[rev-vdW-DF2] InGaZnO₄ (amorphous, surface OH: 6.9 nm⁻²), band of the O-H stretch of OH bonded to Ga and In (2 modes per cell) at the reacting site before the step O-H* + AlMe3 → O-AlMe2* + CH4, in-plane cell area of 1.2 nm² (remark: such values missed their lab check in r2SCAN+rVV10; one small patch, and a learned potential made the glass): harmonic freq. (intensity-weighted avg.) = 3656 cm-1
[r2SCAN+rVV10] non-crystalline silicon oxycarbide containing 9 atom % C but no H (simulation cell Si₄₂C₁₀O₆₄), reaction Si-O + CH3OH → Si-OCH3 + H-O of one molecule with one Si-O bond, at one 1.68 Å bond picked for a low product, with the attacked Si bonded to 3 O and 1 C, and the leaving O to 2 Si at an angle of 125° to the bond, with the molecule beside it, before it reacts (remark: the glass is a bond-switching model): d(Si–O) between the attacked and leaving atoms = 1.77 Å, distance between the attacked Si and the O of the molecule = 1.97 Å, O(molecule)–H(transferred) distance = 0.98 Å, d(O_leaving–H_transferred) = 2.40 Å
[rev-vdW-DF2] reaction Hf(N(CH3)2)3(NH2)* → Hf(HN(CH3)2)(N(CH3)2)2(NH)* on Hf/N-terminated HfN(100): TS N···H distance (bond cleavage) = 1.35 Å, nitrogen-hydrogen distance in the activated complex (bond being formed) = 1.32 Å, imaginary frequency of the transition state (magnitude, rigid slab) = 1392 cm-1, net charge on the adsorbate at the saddle point (Bader partitioning) = -0.72 e, change in forward activation energy on including zero-point energy = -0.13 eV
[r²SCAN] a-In-Zn-O (cation ratio In:Zn = 1:5), O atom (bonded to 1 In and 2 Zn at 1.90 to 2.15 Å), sample 6, generated by quenching, no defect introduced (remark: such values missed their lab check; a learned potential made the glass): ¹⁷O quadrupolar coupling constant C_Q = 4.45 MHz, η (EFG) = 0.88
[HSE06 ΔSCF on r2SCAN geometries] alpha-quartz GeO2 (space group P3121), Hf on Ge's site next to Si on Ge's site, charge 0, atom: Hf with 4 O at 1.94 Å, part of the defect (remark: such values missed their lab check, which had only other elements; the frozen core may make Hf's shifts 10 to 20% too large): Hf 4f core-level shift with respect to Hf_Ge in the 0 charge state = 0.06 eV
[HISS] Ga-vacancy defect near the interface of a pseudomorphically strained Al₀.₅Ga₀.₅N epilayer on GaN(0001), Al₀.₅Ga₀.₅N side of interface 2, which is the N-polar (0001̄) face of GaN, 3.5 Å in, 4 N nearest neighbours (remark: one site in one model; one charge is only metastable; the defect moves or rebonds away from this site; a broken-symmetry spin state; the same calculation in HSE06 missed its lab check): thermodynamic charge transition level ε(+2/+1) referenced to the GaN valence band maximum = -0.07 eV
[HSE] an In vacancy near the interface of pseudomorphic In0.5Ga0.5As on InP(001), 6.7 Å into the InP from interface 1, at a site bonded to 4 P (remark: one site in one model; shallow levels aren't counted; the defect moves or rebonds away from this site): lowest-energy charge state over the entire In₀.₅Ga₀.₅As bandgap = 1 e
[r2SCAN+rVV10//rev-vdW-DF2] splitting of surface-bound SiH₂Cl₂ into adsorbed SiHCl₂ and one hydrogen adatom on the silicon-terminated (110) face of Mo₃Si precovered with 17.0 oxygen atoms per square nanometer, in-plane cell area 1.35 nm² (remark: the same calculation in rev-vdW-DF2 missed its lab check on clean surfaces' barriers; the layer has a lower arrangement that the search missed; the barrier may be too high, as the path starts above the reactants' lowest state; the surface itself rearranges; counts from the reactant's rearranged layer; the top may be too high, as its layer is in a higher form than the reactant's; the search may have missed a lower arrangement of the layer; may include a further rebuilding of the surface; it binds differently on the clean surface): ΔE_TS relative to the clean surface (gas-phase reference for both) = 7.45 eV
[rev-vdW-DF2] pristine (110) face of RuAl, ordered monolayer of the thiol C2H6S (R-SH → RS* + ½ H2, R = ethyl), 2-molecule cell, 3.19 molecules/nm² (remark: not checked against measurements; r2SCAN+rVV10's magnetism here may be an artefact): reaction energy per molecule relative to the uncoated surface and gas-phase molecules (negative = favorable) = -2.18 eV, SAM formation energy per area vs the unfunctionalized surface and gas-phase precursor (favorable when negative) = -7.0 eV/nm², bare-substrate work function = 4.94 eV
[LAK on r2SCAN geometries] a-In-Zn-O (cation ratio In:Zn = 2:1), In atom (bonded to 6 O; 3.50 Å from the defect) at an O vacancy holding two H (charge 0; as two H on metals; the missing O was bonded to 4 In; nearest metals In at 1.9 Å, In at 2.1 Å, In at 2.4 Å, In at 2.6 Å and In at 3.4 Å) (remark: such values missed their lab check, which had only other elements; a learned potential made the glass; the sign means little, as η is near 1): indium-115 quadrupolar coupling C_Q = 259 MHz
[r²SCAN] bixbyite yttria, missing Y atom paired with substitutional N on the O site (V_Y–N_O), charge +1, C1 symmetry, local vibrational mode: the highest of 3 found about its light atoms (remark: its lab check passed, but had no case like this; the defect has a further local mode, which wasn't calculated): harmonic ¹⁴N → ¹⁵N isotope shift for the defect N atom = -19.8 cm-1
[RPBE//rev-vdW-DF2] the reaction SiH2I2* → SiHI2* + H* on Si-terminated CoSi2(111) precovered with 9.0 Cl per nm², 1.12 nm² cell (remark: not checked against measurements; the surface itself rearranges; may include a further rebuilding of the surface): reaction energy relative to isolated adsorbed species, without coadsorbate interactions = 2.91 eV
[harmonic transition-state theory on RPBE//rev-vdW-DF2] reaction SiH3Cl* → SiH2Cl* + H* on Si-terminated IrSi(011) (axes b < a < c) precovered with 2.5 CH2CHCH2 per nm², in-plane cell area 1.57 nm² (remark: the layer rearranges into a higher form than its reference, and a lower one may exist; DFT didn't follow the whole path): log10(k_rev/s⁻¹) at 300 °C, per site at unit coverages = -7.9, log10(reaction probability per collision from the gas) at 300 °C, site blocking by the layer ignored = -14.6
[RPBE] Si DB with Si_2O backbonding near the Al₂O₃/Si(001) interface, 0.6 Å into the Si from interface 2, the lower (001) face of Si against Al2O3, total charge 0, reaction: Si-H + H′2 → Si-H′ + HH′ (remark: one path at one site in one model; the same calculation in HSE06 missed its lab check): initial-state energy relative to the isolated neutral passivated site and gas-phase H₂ = 0.58 eV, ΔE_TS relative to a lone neutral passivated DB and H₂ gas = 2.38 eV, E_FS relative to isolated neutral passivated site + H₂(g) = 0.54 eV
[PBE0-D3(BJ)//ωB97X-D3(BJ)] gas-phase ligand exchange Ni(tmeda)Cl2 + SiH2I2 → Ni(tmeda)ClI + SiH2ClI, tmeda: tetramethylethylenediamine (remark: not checked against measurements): activation enthalpy ΔH‡ at 298 K for the triplet pathway from isolated reactants = 26.4 kJ/mol
[LAK ΔSCF on r2SCAN geometries] amorphous 2:1:3 indium-gallium-zinc oxide, O atom (neighbours Zn at 1.94 Å (which has 4 O), Ga at 2.01 Å (5 O), Zn at 2.12 Å (4 O), In at 2.33 Å (6 O); 3.14 Å from the defect) at an O vacancy (charge +2; the missing O was bonded to 2 Ga and 2 Zn; nearest metals Ga at 1.9 Å, Zn at 2.4 Å, Ga at 2.4 Å, Zn at 2.5 Å and Zn at 3.6 Å) (remark: not checked against measurements; a learned potential made the glass; includes a lasting rearrangement of the glass; without the cell's charged background, about 0.2 eV higher per unit of positive charge): O 1s XPS binding energy shift vs. the mean over O atoms in the defect-free film = 0.35 eV
[rev-vdW-DF2//r2SCAN+rVV10] gold (111) surface, bare before adsorption, with 6.9 × 10¹⁴ Cl atoms/cm² adsorbed, removal of one surface atom as AuCl(g), surface area of 0.87 nm² per cell (remark: not checked against measurements; a rebuilt layer, which a real surface needn't reach; an upper bound): E_rem, lowest value among the sites found, any ligands sourced from the surface = 2.66 eV
[rev-vdW-DF2] CH₃CH₂CHCH₂* on Ir(100): closest C(ads)–Ir(surf) contact = 2.14 Å, length of the longest C-C bond within the adsorbed species = 1.52 Å
[CCSD(T)//ωB97X-D3(BJ)] ligand-exchange pathway from WH₃Br₂ + AlH₃ to WH₄Br + AlH₂Br in the gas phase (remark: not checked against measurements; strong spin-orbit coupling is left out): ΔH of reaction at 298 K = 0.7 kJ/mol
[GGA-PBEsol] structurally amorphous Ru₆₀Si₁₅O₂₅, amorphized by a melt-quench cycle (remark: its elements have begun to separate, so it may depend on the cell's size; not fully relaxed; a learned potential made the glass): density of states at the Fermi level = 0.69 states/(eV atom)
[HSE] 4H-silicon carbide, substitutional Ir on the Si site (Ir_Si), 4H polytype, charge 0, spin 1/2, on the hexagonal site of Si, about Cs symmetry, nucleus: Si with 4 C at 1.88 to 1.89 Å, 3.11 Å from the atom with the most spin: net unpaired spin inside the atomic Voronoi polyhedron = 0.024 electrons, net s-electron spin within the atom's projector augmented-wave sphere = 0.003 electrons, PAW-sphere p spin population of the atom = 0.003 electrons, atomic d spin population ρ_d (PAW sphere) = 0.004 electrons
[RPBE//rev-vdW-DF2] Ta(CH₃)₃(NH₂)Cl₂ adsorbed on the N termination of epsilon-TaN(101̄1) (remark: the same calculation in rev-vdW-DF2 missed its lab check; a bond is so stretched that an adsorbate may be little more than its pieces; a pose with a barely broken bond is lower; some starts fell apart, so it may be short-lived): E_form (ref. Ta(s), CH₄(g), HCl(g), NH₃(g), H₂(g)) = -0.15 eV
[HSE06 on r2SCAN geometries] P63mc ZnO containing 2.6×10²¹ cm⁻³ of P_Zn substitutional defects (6.25% of Zn sites), periodic neutral doping, host r2SCAN lattice, single mirror plane at the site, without spin-orbit coupling (remark: not checked against measurements): conduction-band shift ΔE_c relative to the undoped crystal, aligned at the host cores = 0.283 eV, band-unfolding weight of the CBM state = 73 %, CBM weight on P = 9.6 %
[ωB97M-V//r2SCAN+rVV10] clean InAs (110) facet, reaction SbH3(g) → SbH2* + H* (dissociative adsorption; SbH2 goes to the In atom and H to the As atom) at two bonded surface atoms (bare In and bare As), A = 1.57 nm² per surface cell (remark: not checked against measurements): adsorption energy before reaction, E(adsorbed) − E(separated) = -0.65 eV, reaction energy relative to the separated reactants = -0.62 eV, E(product, best site found) − E(separated reactants) = -0.99 eV
[r2SCAN+rVV10] ZyALD (CpZr(NMe2)3) on clean Ti(0001), 0.84 intact molecules per nm² (remark: partly dissociated, with a bond stretched by over 18%; may include a change of the slab's magnetic state; the slab's magnetism is unchecked; the slab's magnetism is probably much exaggerated; at best metastable, as a reacted form is lower in r2SCAN+rVV10): shortest bond length between an Zr atom of the adsorbate and an Ti atom of the surface = 2.79 Å, shortest bond length between an N atom of the adsorbate and an Ti atom of the surface = 2.20 Å, shortest bond length between an H atom of the adsorbate and an Ti atom of the surface = 2.12 Å, largest change in Zr-C bond length on adsorption = 2.459 Å, largest change in Zr-N bond length on adsorption = 0.309 Å
[r²SCAN] amorphous In-Ga-Zn oxide (In:Ga:Zn = 1:1:2), O atom (bonded to 2 In, 1 Ga and 1 Zn at 1.90 to 2.25 Å), defect-free, quenched sample 7 (remark: such values missed their lab check; a learned potential made the glass): ¹⁷O quadrupolar coupling constant C_Q = -2.05 MHz, η (EFG) = 0.31
[HSE] N_O point defect close to the interface of amorphous Al₂O₃ on amorphous InGaZn₄O₇, 1.0 Å from interface 1 in a-InGaZn₄O₇, coordinated by 1 Al, 2 Ga and 1 Zn (remark: one site in one model; a metastable level; this method missed its lab check): optical (vertical) transition level ε_opt(0→-1) with respect to the valence band maximum of amorphous InGaZn₄O₇ = 2.50 eV, energy gained by relaxing the defect in charge state -1 from the geometry of charge state 0 = 1.25 eV, optical (vertical) transition level ε_opt(-1→0) with respect to the valence band maximum of amorphous InGaZn₄O₇ = 0.19 eV, energy gained by relaxing the defect in charge state 0 from the geometry of charge state -1 = 1.06 eV, ΔQ = (Σ m_i ΔR_i²)^½ between charge states 0 and -1 = 4.4 amu^½ Å
[r²SCAN] amorphous 4:1:1 indium-gallium-zinc oxide, In atom (bonded to 5 O; to 6 O without the defect; 2.46 Å from the defect) at an O vacancy (charge 0; the missing O was bonded to 2 In and 1 Ga; nearest metals Ga at 1.6 Å, In at 1.8 Å, In at 2.5 Å, In at 3.3 Å and In at 3.5 Å) (remark: not checked against measurements; a learned potential made the glass; with the core hole its sign may differ): initial-state In 1s core-level shift (CLS) from the mean In binding energy in the defect-free film = 0.24 eV, initial-state indium 1s core-electron binding energy minus that of the same atom without the defect = 0.39 eV
[r2SCAN molecular dynamics] initially bare TiN(100), after 11.2 exchanges per nm² of N for 2 O, one impact of a neutral 25 eV Ar atom, incident along the normal, on a line that passes 1.72 Å from O 0.4 Å above the top and 1.61 Å from O 0.2 Å above the top, slab at 0 K (remark: one trajectory, not a mean): final kinetic energy of the remaining atoms after 325 fs = 5.96 eV, final potential energy gain after 325 fs = 6.16 eV, energy dissipated by the damping representing the surrounding solid by the end of the 325 fs run = 10.13 eV
[r²SCAN] amorphous In-Zn oxide (In:Zn = 1:3), O atom (bonded to 1 In and 3 Zn; 3.84 Å from the defect) (the higher in coupling of 2 such) at an O vacancy (charge +2; the missing O was bonded to 4 Zn; nearest metals Zn at 2.2 Å, Zn at 2.4 Å, Zn at 2.5 Å, Zn at 2.8 Å and Zn at 3.5 Å) (remark: such values missed their lab check; a learned potential made the glass; the sign means little, as η is near 1): ¹⁷O quadrupolar coupling constant C_Q = -2.36 MHz, η (EFG) = 0.94
[r2SCAN+rVV10] Ge₄SeS₃ (space group P1̄), C interstitial (Cᵢ), alloy with an ordered atomic arrangement: closest carbon–sulfur distance, charge state +2 = 1.80 Å, closest carbon–sulfur distance, charge state +1 = 1.76 Å, closest carbon–sulfur distance, charge state 0 = 1.78 Å, closest carbon–sulfur distance, charge state -1 = 1.72 Å, closest carbon–sulfur distance, charge state -2 = 1.74 Å
[HSE06 (relaxed in HSE06)] O at an interstitial site in amorphous In-Ga-Zn oxide (In:Ga:Zn = 3:2:1 at. ratio), site hosting a peroxide (O–O) dimer at q = 0, O neighbours In at 2.28, 2.43, 2.49 Å and O neighbours In at 2.14, 2.20, 2.43 Å (remark: a learned potential made the glass; not checked against measurements, and a related check on crystals missed; one site in one model; a lower form of another sort isn't counted): (-1/0) defect level below the bottom of the conduction band = 1.07 eV, (-2/-1) defect level below the bottom of the conduction band = 1.73 eV, (-1/0) defect level above the top of the valence band = 1.42 eV, (-2/-1) defect level above the top of the valence band = 0.76 eV